Computed values

At the SevenNet-0 (machine-learned potential) level, calcium fluoroberyllate (CaBeF₄) (I4₁/a, #88) shows a Voigt–Reuss–Hill shear modulus of 36.02 GPa, an aggregate Young's modulus Y (VRH) of 93.68 GPa, an elastic constant C11 of 133.0 GPa, an elastic constant C12 of 58.58 GPa, an elastic constant C13 of 53.96 GPa and an elastic constant C33 of 109.5 GPa.

At the r2SCAN level, phi-AgIn₂ shows a lowest q = 0 optical phonon frequency ν_opt (minus sign if imaginary) of 45.74 1/cm.

According to LDA, InAl₄P₄Sb (R3m, #160) has a lowest q = 0 optical phonon frequency ν_opt (minus sign if imaginary) of 41.04 1/cm.

According to PBEsol, TiPtAu (P4/nmm, #129) has a lowest q = 0 optical phonon frequency ν_opt (minus sign if imaginary) of 66.54 1/cm.

At the SCAN+rVV10 level, Nb3VO10 (Pm) shows a conduction-band effective mass of 1.23 m0.

At the r2SCAN level, Sc₃VRu₄ (P4/mmm, #123) shows a D(E) averaged from about 0.2 eV below to about 0.2 eV above E_F of 0.424 states/eV per atom.

At the SevenNet-l3i5+D3(BJ) (machine-learned potential) level, BaCaBiF (P4/nmm, #129) shows a Voigt–Reuss–Hill shear modulus of 3.63 GPa, an aggregate Young's modulus Y (VRH) of 10.45 GPa, an elastic constant C11 of 29.81 GPa, an elastic constant C12 of 26.38 GPa, an elastic constant C13 of 28.76 GPa and an elastic constant C33 of 41.43 GPa.

According to r2SCAN, K₂TeBr₄ (I4/mmm, #139) (on the lattice of K2TeI4) (remark: without LO-TO splitting) has a highest Γ-point phonon frequency of 150 1/cm.

At the PBEsol level, Hf3Ni (P4/mmm) shows a lowest q = 0 optical phonon frequency ν_opt (minus sign if imaginary) of 84.55 1/cm, a phonon contribution to the basal-plane electrical resistivity at 300 K of 39.67 μΩ cm, a phonon contribution to the c-axis resistivity at 300 K of 41.43 μΩ cm and an electron mean free path λ (300 K) of 3.254 nm.

At the PET-OMat-S (machine-learned potential) level, Hf₂V₂C₃N (Pmmm, #47) shows a lowest q = 0 optical phonon frequency ν_opt (minus sign if imaginary) of 125.1 1/cm.

At the MACE-MPA-0 (machine-learned potential) level, MgLu₂SiO₆ (R3̄, #148) shows an enthalpy of formation of -3.30 eV per atom.

According to r2SCAN, LaIr2B2C (I4/mmm) has a V/N of 13.1 Å³ per atom.

According to r2SCAN, AuCu₃O₂ (P2, #3) has a lowest q = 0 optical phonon frequency ν_opt (minus sign if imaginary) of 28.72 1/cm.

At the LDA level, Al₂AsSb (P4̄m2, #115) (remark: doubtful) shows a ⟨ε_∞⟩ of 11.08 and a directionally averaged long-wavelength refractive index of 3.328.

According to r2SCAN, AuAlS₂ (C2/c, #15) (-1.5% biaxial strain in the (001) plane) has an E(ε) − E(0) of 3.469 meV atom⁻¹ and an avg. in-plane stress (+ = tension) of -1.934 GPa.

At the AM05 level, ZrPt6Si4 (P-6m2) shows an enthalpy of formation of -0.84 eV per atom.